Simulation summary

Q: What does r2SCAN give for S at the fcc Cu Σ9 (114)[1-10] symmetric tilt GB (one impurity atom per 1.08 nm²) (remark: only its sign was checked against measurements)?
A: The Rice-Wang change in the work of separation per solute atom (negative if embrittling) (solute at its most stable site on either fracture surface) is -2.04 eV and the change in the work of separation per area (solute at its most stable site on either fracture surface) is -0.30 J/m².